With GGA-PBEsol, we obtain for a 5-atom platinum nucleus on clean TiN(111) (Ti-terminated) (most stable configuration found, no reaction with the surface) (remark: the same calculation in r2SCAN+rVV10 missed its lab check; includes a change of the slab's own moment; a larger cell may hold a lower, longer shape; the program warned about an electronic state; the slab's magnetism may be an artefact) a binding energy per atom relative to free atoms (positive = bound) of 7.53 eV.

Calculations on a 2-atom Rh cluster on Si(111), with one CH3 on each top Si atom (lowest form found, unreacted with the surface) with HSE06+D3(BJ)//r2SCAN+rVV10 (remark: the same calculation in r2SCAN+rVV10 missed its lab check; may include a change of the surface itself; rests on an intact structure that is metastable against reacting with the surface; the program warned about an electronic state) yield a binding energy per atom relative to free atoms (positive = bound) of 1.84 eV.

Calculations on Ni_2 cluster on α-cristobalite SiO2(101) functionalized with F at 4.9 per nm² (most stable configuration found, no reaction with the surface) with HSE06+D3(BJ)//r2SCAN+rVV10 (remark: the same calculation in r2SCAN+rVV10 missed its lab check; rests on an intact structure that is metastable against reacting with the surface; the flat form isn't level) yield a binding energy per atom relative to free atoms (positive = bound) of 1.21 eV.

With GGA-PBEsol, we obtain for a 4-atom Pt cluster on Ag(111) (lowest form found, unreacted with the surface) (remark: the same calculation in r2SCAN+rVV10 missed its lab check; rests on an intact structure that is metastable against reacting with the surface; the program warned about an electronic state) a binding energy per atom relative to free atoms (positive = bound) of 4.98 eV.

With HSE06+D3(BJ)//r2SCAN+rVV10, we obtain for a 4-atom aluminum nucleus on the clean monoclinic HfO2(-111) surface (most stable configuration found, no reaction with the surface) (remark: the same calculation in r2SCAN+rVV10 missed its lab check) a binding energy per atom relative to free atoms (positive = bound) of 2.86 eV and a dissociation energy into adsorbed 2-atom and 2-atom clusters of 1.35 eV.

With r2SCAN+rVV10, we obtain for a 6-atom In cluster on Ru(0001) (lowest form found, unreacted with the surface) (remark: this method missed its lab check; a larger cell may hold a lower, longer shape) a binding energy per atom relative to free atoms (positive = bound) of 3.70 eV, a dissociation energy into adsorbed 4-atom and 2-atom clusters of 0.56 eV and a dissociation energy into adsorbed 3-atom and 3-atom clusters of 0.41 eV.

Calculations on an adsorbed platinum cluster of 5 atoms on the clean Ta-terminated θ-TaN(0001) surface (most stable configuration found, no reaction with the surface) with GGA-PBEsol (remark: the same calculation in r2SCAN+rVV10 missed its lab check; the program warned about an electronic state) yield a binding energy per atom relative to free atoms (positive = bound) of 7.72 eV.

With HSE06+D3(BJ)//r2SCAN+rVV10, we obtain for a 4-atom Cu cluster adsorbed on H-passivated Ge(100)-2×1, one H bonded to every dimer atom (most stable configuration found, no reaction with the surface) (remark: the same calculation in r2SCAN+rVV10 missed its lab check; may include a change of the surface itself; rests on an intact structure that is metastable against reacting with the surface; the flat form isn't level) a binding energy per atom relative to free atoms (positive = bound) of 2.21 eV and a dissociation energy into adsorbed 2-atom and 2-atom clusters of 0.82 eV.

Calculations on cluster of 2 Pt atoms on freestanding single-layer MoS2 with one S vacancy per 16 top-layer S sites (most stable configuration found, no reaction with the surface) with HSE06+D3(BJ)//r2SCAN+rVV10 (remark: the same calculation in r2SCAN+rVV10 missed its lab check; a much lower form may have been missed; the flat form isn't level) yield a binding energy per atom relative to free atoms (positive = bound) of 4.55 eV.

Calculations on a 4-atom Pt cluster on bare wurtzite ZnO(10-10) (lowest form found, unreacted with the surface) with rev-vdW-DF2 (remark: the same calculation in r2SCAN+rVV10 missed its lab check; rests on an intact structure that is metastable against reacting with the surface; the program warned about an electronic state; the flat form isn't level) yield a binding energy per atom relative to free atoms (positive = bound) of 4.19 eV.

With GGA-PBEsol, we obtain for Pt5 cluster adsorbed on monolayer WS2 (most stable configuration found, no reaction with the surface) (remark: the same calculation in r2SCAN+rVV10 missed its lab check; the program warned about an electronic state) a binding energy per atom relative to free atoms (positive = bound) of 4.30 eV.

Calculations on a 2-atom Al cluster on clean beta-phase Si3N4(0001) (most stable configuration found, no reaction with the surface) with HSE06+D3(BJ)//r2SCAN+rVV10 (remark: the same calculation in r2SCAN+rVV10 missed its lab check; the surface is metastable, as it has a lower form) yield a binding energy per atom relative to free atoms (positive = bound) of 4.43 eV.

With GGA-PBEsol, we obtain for Sn_2 cluster on the clean MgO(100) surface (most stable configuration found, no reaction with the surface) (remark: the same calculation in r2SCAN+rVV10 missed its lab check; the program warned about an electronic state) a binding energy per atom relative to free atoms (positive = bound) of 2.43 eV.

With rev-vdW-DF2, we obtain for Sn2 cluster adsorbed on monolayer WSe2 (most stable configuration found, no reaction with the surface) (remark: the same calculation in r2SCAN+rVV10 missed its lab check; the program warned about an electronic state) a binding energy per atom relative to free atoms (positive = bound) of 1.88 eV.

Calculations on a 4-atom Pt cluster on Mo(110) (lowest form found, unreacted with the surface) with GGA-PBEsol (remark: the same calculation in r2SCAN+rVV10 missed its lab check; the program warned about an electronic state) yield a binding energy per atom relative to free atoms (positive = bound) of 7.08 eV.

With GGA-PBEsol, we obtain for a 3-atom Sn cluster on bare GaN(10-10) (lowest form found, unreacted with the surface) (remark: the same calculation in r2SCAN+rVV10 missed its lab check; the program warned about an electronic state) a binding energy per atom relative to free atoms (positive = bound) of 3.45 eV.

With rev-vdW-DF2, we obtain for a 4-atom Ni cluster on monolayer h-BN (lowest form found, unreacted with the surface) (remark: the same calculation in r2SCAN+rVV10 missed its lab check; the program warned about an electronic state) a binding energy per atom relative to free atoms (positive = bound) of 2.64 eV.

Calculations on Pt_3 on ML 1T-SnS2 (lowest-energy isomer located, incl. any surface reaction) with rev-vdW-DF2 (remark: the same calculation in r2SCAN+rVV10 missed its lab check; it reacts with the surface, and a lower structure may well be missing; the program warned about an electronic state) yield a binding energy per atom relative to free atoms (positive = bound) of 5.68 eV.

With rev-vdW-DF2, we obtain for a 4-atom Ni cluster on monolayer 1T-HfS2 (lowest form found, unreacted with the surface) (remark: the same calculation in r2SCAN+rVV10 missed its lab check; the program warned about an electronic state) a binding energy per atom relative to free atoms (positive = bound) of 4.08 eV.

Calculations on Pt_4/graphene (most stable configuration found, no reaction with the surface) with rev-vdW-DF2 (remark: the same calculation in r2SCAN+rVV10 missed its lab check; the program warned about an electronic state) yield a binding energy per atom relative to free atoms (positive = bound) of 3.30 eV.

Calculations on a 2-atom Cu cluster on Si0.5Ge0.5(100)-(2×1), with one H on each dimer atom (lowest form found, unreacted with the surface) with HSE06+D3(BJ)//r2SCAN+rVV10 (remark: the same calculation in r2SCAN+rVV10 missed its lab check; rests on an intact structure that is metastable against reacting with the surface) yield a binding energy per atom relative to free atoms (positive = bound) of 2.10 eV.

Calculations on Nb_3 cluster adsorbed on W(110) (most stable configuration found, no reaction with the surface) with GGA-PBEsol (remark: the same calculation in r2SCAN+rVV10 missed its lab check; the program warned about an electronic state) yield a binding energy per atom relative to free atoms (positive = bound) of 7.48 eV.

Calculations on Pt_3 cluster on the clean ZrN(100) surface (most stable configuration found, no reaction with the surface) with GGA-PBEsol (remark: the same calculation in r2SCAN+rVV10 missed its lab check; the program warned about an electronic state) yield a binding energy per atom relative to free atoms (positive = bound) of 5.68 eV.

With rev-vdW-DF2, we obtain for Ni5 cluster adsorbed on clean alpha-Al2O3(0001) (most stable configuration found, no reaction with the surface) (remark: the same calculation in r2SCAN+rVV10 missed its lab check; the program warned about an electronic state; the flat form isn't level) a binding energy per atom relative to free atoms (positive = bound) of 3.27 eV.

Calculations on Pt_4 cluster adsorbed on Cu(111) (most stable configuration found, no reaction with the surface) with GGA-PBEsol (remark: the same calculation in r2SCAN+rVV10 missed its lab check; a larger cell may hold a lower, longer shape; the program warned about an electronic state) yield a binding energy per atom relative to free atoms (positive = bound) of 5.45 eV.

Calculations on a 3-atom Sb cluster on bare NiSi(010), in the setting Pnma, whose b is the shortest axis (lowest-energy isomer located, incl. any surface reaction) with r2SCAN+rVV10 (remark: this method missed its lab check; it reacts with the surface, and a lower structure may well be missing; the thin slab distorts; the surface is metastable, as it has a lower form) yield a binding energy per atom relative to free atoms (positive = bound) of 3.71 eV.

Calculations on Mo2 cluster adsorbed on monolayer MoTe2 (most stable configuration found, no reaction with the surface) with HSE06+D3(BJ)//r2SCAN+rVV10 (remark: the same calculation in r2SCAN+rVV10 missed its lab check; rests on an intact structure that is metastable against reacting with the surface) yield a binding energy per atom relative to free atoms (positive = bound) of 2.16 eV.

With rev-vdW-DF2, we obtain for Sn_4 cluster on the clean AlN(10-10) surface (most stable configuration found, no reaction with the surface) (remark: the same calculation in r2SCAN+rVV10 missed its lab check; the program warned about an electronic state) a binding energy per atom relative to free atoms (positive = bound) of 3.40 eV.